Calculated properties

With r²SCAN, we obtain for the (111) surface of ThTl3 (Pm-3m) (11.0 Å film) a surface energy of 0.67 J/m².

With r²SCAN, we obtain for a TiNbSi$_{4}$(110) slab (F222) (6.2 Å film) a surface energy of 2.49 J/m².

With r²SCAN, we obtain for the (010) surface of Sn2Si2Ge3C (Cm) (3.9 Å film) (remark: doubtful: it includes the strain energy of another functional's geometry) a surface energy of 0.56 J/m².

Calculations on the (001) surface of B20 NiSi (P213) (6.8 Å film) with r²SCAN (remark: doubtful: it includes the strain energy of another functional's geometry) yield a surface energy of 1.03 J/m².

Calculations on the (110) surface of chalcopyrite ZnGeAs2 (I-42d) (5.9 Å film) with LDA yield a surface energy of 0.83 J/m².

With r2SCAN+rVV10, we obtain for the (110) surface of zinc-blende ScN (F-43m) (8.6 Å film) a surface energy of 1.89 J/m².

Calculations on a GaAlO$_{3}$(10-11) slab (R-3) (8.1 Å film) with MS2 (remark: doubtful: it includes the strain energy of another functional's geometry) yield a surface energy of 2.20 J/m².

Calculations on a monoclinic copper germanium sulfide(010) slab (Cc) (5.6 Å film) with r²SCAN (remark: doubtful: it includes the strain energy of another functional's geometry) yield a surface energy of 0.46 J/m².

Calculations on a tetragonal γ-lithium aluminum oxide(001) slab (11.0 Å film) with rigid-ion Morse (force field) yield a surface energy of 2.00 J/m².

With GGA-PBEsol, we obtain for an InSc$_{2}$N$_{3}$(010) slab (Immm) (6.8 Å film) a surface energy of 1.12 J/m².

Calculations on a Zr$_{2}$N(100) slab (P4$_{2}$/mnm) (13.4 Å film) with GGA-PBE (remark: doubtful: it includes the strain energy of another functional's geometry) yield a surface energy of 2.31 J/m².

With PET-OMAD-S (machine-learned potential), we obtain for a BaCuP(11-20) slab (P6$_{3}$/mmc) (6.3 Å film) a surface energy of 0.77 J/m².

Calculations on a PbSnSeTe(11-20) slab (R3m) (6.6 Å film) with GGA-PBEsol yield a surface energy of 0.45 J/m².

Calculations on the (010) surface of In3AlGaP5 (Cm) (4.0 Å film) with AM05 (remark: doubtful: it includes the strain energy of another functional's geometry) yield a surface energy of 0.58 J/m².

Calculations on the (010) surface of TiNiGe (Pnma) (5.6 Å film) with LDA (remark: doubtful: it includes the strain energy of another functional's geometry) yield a surface energy of 2.63 J/m².

With GGA-PBEsol, we obtain for a VPdNi(110) slab (Imm2) (4.3 Å film) (remark: doubtful: it includes the strain energy of another functional's geometry) a surface energy of 2.33 J/m².

Calculations on the (0001) surface of beta-Si3N4 (P63/m) (5.8 Å film) with PBE+D3(BJ) (remark: doubtful: it includes the strain energy of another functional's geometry) yield a surface energy of 2.95 J/m². Measurements on Si3N4 (phase not stated) find a mean surface energy of 1.8 J/m² (clean powder).

Calculations on a MgReN$_{2}$(11-20) slab (P6$_{3}$/mmc) (5.8 Å film) with MACE-MPA-0 (machine-learned potential) yield a surface energy of 1.21 J/m².

With GGA-PBE, we obtain for a HfTiSi$_{2}$C$_{4}$(11-20) slab (P3m1) (4.9 Å film) a surface energy of 1.74 J/m².

With SevenNet-l3i5 (machine-learned potential), we obtain for a Ti$_{2}$PBr(11-20) slab (P-6m2) (6.7 Å film) a surface energy of 0.86 J/m².

Calculations on a Zr$_{2}$Ir(101) slab (I4/mcm) (10.6 Å film) with r²SCAN (remark: doubtful: it includes the strain energy of another functional's geometry) yield a surface energy of 1.86 J/m².

Calculations on the (11-20) surface of InScZnO4 (R3m) (5.1 Å film) with GGA-PBEsol yield a surface energy of 1.19 J/m².

With LDA, we obtain for an In$_{2}$SiS(11-20) slab (R3m) (6.4 Å film) a surface energy of 0.57 J/m².

With GGA-PBE, we obtain for a WMo$_{2}$Si$_{6}$(001) slab (C222) (19.7 Å film) (remark: doubtful: it includes the strain energy of another functional's geometry) a surface energy of 1.93 J/m².

With r²SCAN, we obtain for an In$_{2}$GaAl$_{2}$P$_{5}$(11-20) slab (R3m) (8.0 Å film) a surface energy of 0.81 J/m².

Calculations on a HfZrSe$_{4}$(100) slab (I-4m2) (5.3 Å film) with GGA-PBEsol yield a surface energy of 0.28 J/m².

With GGA-PBE, we obtain for a CuAl$_{3}$(111) slab (Pm-3m) (4.5 Å film) a surface energy of 0.82 J/m².

With GGA-PBEsol, we obtain for a TiTaSi$_{2}$(100) slab (Immm) (5.3 Å film) a surface energy of 2.23 J/m².

Calculations on the (010) surface of TiPtSi2 (Pmc21) (9.4 Å film) with GGA-PBE yield a surface energy of 1.26 J/m².

Calculations on a Hf$_{4}$CN$_{3}$(010) slab (C2/m) (8.0 Å film) with SevenNet-0 (machine-learned potential) yield a surface energy of 2.35 J/m².

With PBEsol+U, we obtain for the (001) face of karrooite (magnesium dititanate) (15.0 Å film) (remark: doubtful: it includes the strain energy of another functional's geometry) a surface energy of 1.54 J/m².

With RPBE, we obtain for an AlInN$_{2}$(110) slab (P4/mmm) (8.8 Å film) (remark: doubtful: it includes the strain energy of another functional's geometry) a surface energy of 0.29 J/m².